Computed values

crystal	space group	system	theory	remark	result
hydroxylated (-111) surface of monoclinic ZrO2 with 4.5 bridging OH groups per nm²	-	C atom (bonded to 3 H and C) of intact adsorbed BuPO3H2, surface coverage 0.75 nm⁻²	r2SCAN ΔSCF on r2SCAN+rVV10 geometries	not checked against measurements; at best metastable, as a reacted form is lower	core-level C 1s binding-energy shift (relative to C bonded to 3 H and C in gaseous BuPO3H2) -0.51 eV; initial-state part of the C 1s shift (relative to C bonded to 3 H and C in gaseous BuPO3H2) 0.12 eV; final-state (screening) part of the C 1s shift (relative to C bonded to 3 H and C in gaseous BuPO3H2) -0.63 eV
SiO2 on 4H-SiC(11-20)	-	C atom (bonded to 4 Si at 1.83 to 1.90 Å; 3.1 Å from the defect's centre; 2.2 Å into the 4H-SiC from the interface) at Si on C's site (charge 0; 3.7 Å into the 4H-SiC from the interface) in a stack	r2SCAN ΔSCF on HSE06 geometries	atoms' shifts narrowly missed their lab check; one small model of the interface	C 1s binding energy shift with respect to the same atom without the defect -0.04 eV
Pt(111) (clean surface)	-	C atom (bonded to 3 H and C; one of 2 alike) of intact adsorbed iPrOH, surface coverage 0.94 nm⁻²	PBEsol ΔSCF on r2SCAN+rVV10 geometries	not checked against measurements	core-level C 1s binding-energy shift (relative to C bonded to 3 H and C in gaseous iPrOH, a mean over 2 such atoms, after adding the adsorbate-free surface's work function) -0.82 eV
amorphous SiO2 with 4.1 F atoms/nm²	-	C atom (bonded to 3 H and C; one of 4 alike) of intact adsorbed Hf(NEtMe)4, surface coverage 0.69 nm⁻²	HSE06 ΔSCF on r2SCAN+rVV10 geometries	not checked against measurements; one small patch, and a learned potential made the glass; the surface is metastable, as it has a lower form	ΔBE(C 1s) vs. C bonded to 3 H and 1 C in Hf(NEtMe)4(g) 0.47 eV
bare Co(0001)	-	C atom (bonded to 3 H and N; one of 4 alike) of intact adsorbed SiMe2(NMe2)2, coverage 1.19 per nm²	r2SCAN ΔSCF on r2SCAN+rVV10 geometries	not checked against measurements; the hole is probably overscreened in this small cell	EB(C 1s) + Φ(adsorbate-free surface) − EB(C 1s, C bonded to 3 H and N in SiMe2(NMe2)2 gas) -0.19 eV
Ir(111) (clean surface)	-	C atom (bonded to 3 C) of intact adsorbed (1,5-cyclooctadiene)(ethylcyclopentadienyl)iridium, surface coverage 0.63 nm⁻²	RPBE ΔSCF on r2SCAN+rVV10 geometries	not checked against measurements; partly dissociated, with a bond stretched by over 18%; a charge-transfer final state, so the main line may lie higher	core-level C 1s binding-energy shift (relative to C bonded to 3 C and Ir in gaseous Ir(EtCp)(cod), after adding the adsorbate-free surface's work function) -1.43 eV
fluorinated monoclinic HfO2(-111) with a surface F density of 18.3 × 10¹⁴ cm⁻²	-	C atom (bonded to O and 2 C; one of 2 alike) of intact adsorbed hexafluoroacetylacetone (enol), surface coverage 0.76 nm⁻²	r2SCAN ΔSCF on r2SCAN+rVV10 geometries	not checked against measurements; the surface is metastable, as it has a lower form; a bond of the surface opens	core-level C 1s binding-energy shift (relative to C bonded to O and 2 C in gaseous Hhfac, a mean over 2 such atoms) 0.02 eV; initial-state part of the C 1s shift (relative to C bonded to O and 2 C in gaseous Hhfac, a mean over 2 such atoms) 1.23 eV; final-state (screening) part of the C 1s shift (relative to C bonded to O and 2 C in gaseous Hhfac, a mean over 2 such atoms) -1.21 eV
Ta(110) (clean surface)	-	C atom (in CH2O; bonded to 2 H and O, and to 2 Ta of the surface) of the adsorbed product of the step OMe* → H2C=O* + H* (earlier: OMe is adsorbed alone), surface coverage 0.81 nm⁻²	r2SCAN ΔSCF on r2SCAN+rVV10 geometries	not checked against measurements; the product may have lower forms	core-level C 1s binding-energy shift (relative to C bonded to 3 H and O in gaseous MeOH, after adding the adsorbate-free surface's work function) -2.37 eV; initial-state part of the C 1s shift (relative to C bonded to 3 H and O in gaseous MeOH, after adding the adsorbate-free surface's work function) 1.73 eV; final-state (screening) part of the C 1s shift (relative to C bonded to 3 H and O in gaseous MeOH, after adding the adsorbate-free surface's work function) -4.10 eV
pristine β-Si3N4(0001)	-	C atom (bonded to 3 H and N; C-N 1.45 Å; one of 3 alike) of intact adsorbed Zr(NEtMe)4, surface coverage 0.67 nm⁻²	PBEsol ΔSCF on r2SCAN+rVV10 geometries	not checked against measurements; the surface is metastable, as it has a lower form; partly dissociated, with a bond stretched by over 18%	core-electron binding-energy shift, C 1s, relative to C bonded to 3 H and N in Zr(NEtMe)4 gas, averaged over 4 such sites 0.45 eV
AlN(0001), with OH on three in four of the top Al atoms and H2O on the rest	-	C atom (in C2H3O2; bonded to 2 O and C) of reacted acetic acid (split into C2H3O2 (on Al) and H (on O)), coverage 1.00 per nm²	HSE06 ΔSCF on r2SCAN+rVV10 geometries	not checked against measurements; the slab has an unscreened polarization field; the surface is metastable, as it has a lower form; other products may be lower; less sure, as electrons probably drifted into a level that the hole pulls down	C 1s binding energy shift relative to C bonded to 2 O and C in gas-phase AcOH -1.21 eV
amorphous Si2N2O with 1.7 NH2, 3.4 OH and 3.4 NH per nm²	-	C atom (in C2HF3O2; bonded to 3 F and C) of reacted CF3COOH (inserted into a surface Si-N bond), coverage 0.85 per nm²	PBEsol ΔSCF on r2SCAN+rVV10 geometries	not checked against measurements; one small patch, and a learned potential made the glass; the surface is metastable, as it has a lower form; other products may be lower	C 1s binding energy shift relative to C bonded to 3 F and C in gas-phase CF3COOH -1.87 eV
gaseous butanol (BuOH)	-	C atom (bonded to 3 H and C), one molecule in free space	all-electron r2SCAN ΔSCF on r2SCAN+rVV10 geometries	-	EB(C 1s) − EB(C 1s of C bonded to 4 H in gas-phase CH4) -0.42 eV
Cu(100) (clean surface)	-	C atom (in C5H5; bonded to H and 2 C, and to Cu of the surface; one of 4 alike) of reacted MgCp2 (split into C5H5Mg (on Cu) and C5H5 (on Cu)), surface coverage 0.99 nm⁻²	RPBE ΔSCF on r2SCAN+rVV10 geometries	not checked against measurements; other products may be lower	core-level C 1s binding-energy shift (relative to C bonded to H, 2 C and Mg in gaseous MgCp2, after adding the adsorbate-free surface's work function) -1.37 eV
pristine NiAl (110) facet	-	C atom (bonded to 2 H and 2 C; one of 2 alike) of intact adsorbed BuSH, surface coverage 1.08 nm⁻²	PBEsol ΔSCF on r2SCAN+rVV10 geometries	not checked against measurements; the hole is probably overscreened in this small cell	core-level C 1s binding-energy shift (relative to C bonded to 2 H and 2 C in gaseous BuSH, the lower in binding energy of 2 such, after adding the adsorbate-free surface's work function) -0.78 eV
bare, distorted (100) surface of cubic TaN	-	C atom (bonded to 3 H and N; one of 4 alike) of intact adsorbed W(NtBu)2(NMe2)2, surface coverage 0.65 nm⁻²	RPBE ΔSCF on r2SCAN+rVV10 geometries	not checked against measurements; the thin slab distorts; the surface is metastable, as it has a lower form; the slab is probably too thin, so it may be 0.4 eV off; at best metastable, as a reacted form is lower; a bond of the surface opens	core-level C 1s binding-energy shift (relative to C bonded to 3 H and N in gaseous W(NtBu)2(NMe2)2, after adding the adsorbate-free surface's work function) -1.63 eV
bare amorphous Al2O3	-	C atom (in C4H12NSi; bonded to 3 H and Si; one of 2 alike) of reacted SiMe3(NMe2) (split into C4H12NSi (on Al and O) and CH3 (on Al)), coverage 0.90 per nm²	HSE06 ΔSCF on r2SCAN+rVV10 geometries	not checked against measurements; one small patch, and a learned potential made the glass; other products may be lower	EB(C 1s) − EB(C 1s of C bonded to 3 H and one Si in SiMe3(NMe2) gas) 0.59 eV
bare W(110)	-	C atom (bonded to 3 C, and to W of the surface) of intact adsorbed Ru(EtCp)2, coverage 0.88 per nm²	RPBE ΔSCF on r2SCAN+rVV10 geometries	not checked against measurements; partly dissociated, with a bond stretched by over 18%	core-level C 1s binding-energy shift (relative to C bonded to 3 C and Ru in gaseous Ru(EtCp)2, after adding the adsorbate-free surface's work function) -1.34 eV
4H-SiC (11-20), clean	-	C atom (bonded to 3 H and N; the higher in binding energy of 2 such) of intact adsorbed SiMe3(NMe2), surface coverage 0.93 nm⁻²	r2SCAN ΔSCF on r2SCAN+rVV10 geometries	not checked against measurements; at best metastable, as a reacted form is lower	EB(C 1s) − EB(C 1s of C bonded to 3 H and one N in SiMe3(NMe2) gas) 0.15 eV; C 1s core-electron binding-energy shift excluding final-state relaxation, relative to C coordinated by 3 H and N in gas-phase SiMe₃(NMe₂) 1.88 eV; relaxation contribution to the C 1s XPS chemical shift (referenced to C with 3 H and one N as bonded neighbors in TMSDMA vapor) -1.73 eV
pristine Si0.5Ge0.5(100) with buckled dimers in a p(2×2) arrangement	-	C atom (bonded to 3 C and Ru) of intact adsorbed Ru(EtCp)2, surface coverage 0.82 nm⁻²	r2SCAN ΔSCF on r2SCAN+rVV10 geometries	not checked against measurements; one random arrangement of the alloy; partly dissociated, with a bond stretched by over 18%; less sure, as electrons probably drifted into a level that the hole pulls down	core-level C 1s binding-energy shift (relative to C bonded to 3 C and Ru in gaseous Ru(EtCp)2) 0.11 eV; final-state (screening) part of the C 1s shift (relative to C bonded to 3 C and Ru in gaseous Ru(EtCp)2) -1.73 eV
TiN(111) slab capped by a complete O plane in place of the next N plane, with one O–H bond per three capping O atoms	-	C atom (in C2H5Zn; bonded to 3 H and C) of the adsorbed product of the step O-H* + ZnEt2 → O-ZnEt* + C2H6, surface coverage 1.08 nm⁻²	r2SCAN ΔSCF on r2SCAN+rVV10 geometries	not checked against measurements; an idealized termination; the product may have lower forms; the hole is probably overscreened in this small cell	C 1s CLS (reference: C bonded to 3 H and C in gas-phase Et2Zn, work function φ of the adsorbate-free surface added) -1.20 eV; final-state (screening) part of the C 1s shift (relative to C bonded to 3 H and C in gaseous ZnEt2, after adding the adsorbate-free surface's work function) -1.21 eV
carbon (C)	Fd-3m, #227	Ge_C–C_i, charge -2, atom: C with 3 C at 1.32 to 1.38 Å, part of the defect	r2SCAN ΔSCF	such values missed their lab check; one k-point can split like atoms by about 0.3 eV	binding-energy shift of the C 1s photoemission peak from its position in the defect-free material -7.33 eV; initial-state C 1s binding-energy shift with respect to the pristine crystal -6.86 eV; final-state contribution to the C 1s core-level shift relative to the perfect crystal -0.47 eV
bare Pd(111)	-	C atom (in C6H5CoO; bonded to H, 2 C and Co; one of 5 alike) of the adsorbed product of the step CoCp(CO)2 → Co(C5H5)(CO)* + CO*, coverage 0.95 per nm²	RPBE ΔSCF on r2SCAN+rVV10 geometries	not checked against measurements; may be in another magnetic state; the product may have lower forms	core-level C 1s binding-energy shift (relative to C bonded to H, 2 C and Co in gaseous CoCp(CO)2, after adding the adsorbate-free surface's work function) -1.67 eV
pristine β-Ga2O3(010)	-	C atom (in C4F5; bonded to 2 F and C, and to Ga of the surface) of reacted hexafluorobutadiene (split into F (on Ga) and C4F5 (on Ga and O)), surface coverage 0.73 nm⁻²	HSE06 ΔSCF on r2SCAN+rVV10 geometries	not checked against measurements; the surface is metastable, as it has a lower form; other products may be lower	C 1s binding energy shift relative to C bonded to 2 F and C in gas-phase C4F6 -2.27 eV
bare (010) surface of NiSi (space group Pnma, b < a and b < c)	-	C atom (bonded to 3 H and C; one of 2 alike) of intact adsorbed acetylacetone (enol), surface coverage 0.89 nm⁻²	RPBE ΔSCF on r2SCAN+rVV10 geometries	not checked against measurements; the thin slab distorts; the surface is metastable, as it has a lower form	core-level C 1s binding-energy shift (relative to C bonded to 3 H and C in gaseous Hacac, a mean over 2 such atoms, after adding the adsorbate-free surface's work function) -1.28 eV
Ru(0001) (clean surface)	-	C atom (bonded to 2 H and 2 C; one of 2 alike) of intact adsorbed BuSH, surface coverage 0.99 nm⁻²	PBEsol ΔSCF on r2SCAN+rVV10 geometries	not checked against measurements; at best metastable, as a reacted form is lower; the hole is probably overscreened in this small cell	core-level C 1s binding-energy shift (relative to C bonded to 2 H and 2 C in gaseous BuSH, the lower in binding energy of 2 such, after adding the adsorbate-free surface's work function) -0.71 eV
bare C54-TiSi2(001)	-	C atom (bonded to H and 2 C, and to Ti of the surface; one of 3 alike) of intact adsorbed Pt(MeCp)Me3, coverage 0.64 per nm²	r2SCAN ΔSCF on r2SCAN+rVV10 geometries	not checked against measurements; the thin slab distorts; the surface is metastable, as it has a lower form; partly dissociated, with a bond stretched by over 18%; at best metastable, as a reacted form is lower	core-level C 1s binding-energy shift (relative to C bonded to H, 2 C and Pt in gaseous Pt(MeCp)Me3, a mean over 3 such atoms, after adding the adsorbate-free surface's work function) -1.99 eV; initial-state part of the C 1s shift (relative to C bonded to H, 2 C and Pt in gaseous Pt(MeCp)Me3, a mean over 3 such atoms, after adding the adsorbate-free surface's work function) 0.30 eV; final-state (screening) part of the C 1s shift (relative to C bonded to H, 2 C and Pt in gaseous Pt(MeCp)Me3, a mean over 3 such atoms, after adding the adsorbate-free surface's work function) -2.29 eV
bare (101) surface of anatase TiO2	-	C atom (bonded to 3 H and C; one of 2 alike) of intact adsorbed acetone, surface coverage 0.86 nm⁻²	r2SCAN ΔSCF on r2SCAN+rVV10 geometries	not checked against measurements	C 1s core-level shift (CLS) relative to C bonded to 3 H and C in gas-phase acetone -0.02 eV; initial-state part of the C 1s shift (relative to C bonded to 3 H and C in gaseous acetone) 1.15 eV; final-state (screening) part of the C 1s shift (relative to C bonded to 3 H and C in gaseous acetone) -1.17 eV
hydroxylated hexagonal La2O3(0001), with 10.0 OH per nm²	-	C atom (in C6H6N; bonded to H and 2 C; one of 5 alike) of the adsorbed product of the step OH* + aniline → NHPh* + H2O, coverage 0.83 per nm²	r2SCAN ΔSCF on r2SCAN+rVV10 geometries	not checked against measurements; one of several forms of this termination; the surface is metastable, as it has a lower form; the product may have lower forms; a little less sure, as it converged slowly	core-level C 1s binding-energy shift (relative to C bonded to H and 2 C in gaseous aniline, C-C 1.39 to 1.40 Å) -1.93 eV; final-state (screening) part of the C 1s shift (relative to C bonded to H and 2 C in gaseous aniline, C-C 1.39 to 1.40 Å) -1.32 eV
bare Cu2O(111)	-	C atom (in C11H19O2; bonded to 4 C; one of 2 alike) of reacted 2,2,6,6-tetramethyl-3,5-heptanedione (enol) (split into C11H19O2 (on Cu) and H (on O)), coverage 0.81 per nm²	PBEsol ΔSCF on r2SCAN+rVV10 geometries	not checked against measurements; another termination may be more stable; the surface is metastable, as it has a lower form; includes a rearrangement of the slab; other products may be lower	core-level C 1s binding-energy shift (relative to C bonded to 4 C in gaseous Hthd, a mean over 2 such atoms) -0.31 eV
bare (100)-oriented germanium surface with asymmetric dimers in a primitive (2×2) pattern	-	C atom (bonded to O and Co; one of 5 alike) of intact adsorbed dicobalt hexacarbonyl tert-butylacetylene, surface coverage 0.78 nm⁻²	PBEsol ΔSCF on r2SCAN+rVV10 geometries	not checked against measurements; partly dissociated, with a bond stretched by over 18%; less sure, as electrons probably drifted into a level that the hole pulls down	core-level C 1s binding-energy shift (relative to C bonded to O and Co in gaseous CCTBA, a mean over 6 such atoms) -1.32 eV
Si(100)-(2×1), with one OH and one H on each dimer, and every OH on the same side of the row	-	C atom (in C5H2F6O2; bonded to 3 F and C; one of 2 alike) of reacted hexafluoroacetylacetone (enol) (inserted into a surface Si-Si bond), coverage 0.85 per nm²	HSE06 ΔSCF on r2SCAN+rVV10 geometries	not checked against measurements; the surface is metastable, as it has a lower form; other products may be lower; less sure, as electrons probably drifted into a level that the hole pulls down	C 1s binding energy shift referenced to gas-phase 1,1,1,5,5,5-hexafluoro-2,4-pentanedione (C bonded to 3 F and C), mean over 2 such atoms -2.61 eV
pristine GaN (10-10) facet	-	C atom (in CH3; bonded to 3 H, and to Ga of the surface) of reacted Pt(MeCp)Me3 (split into C8H13Pt (on Ga and N) and CH3 (on Ga)), surface coverage 1.01 nm⁻²	PBEsol ΔSCF on r2SCAN+rVV10 geometries	not checked against measurements; other products may be lower	core-level C 1s binding-energy shift (relative to C bonded to 3 H and Pt in gaseous Pt(MeCp)Me3) -0.84 eV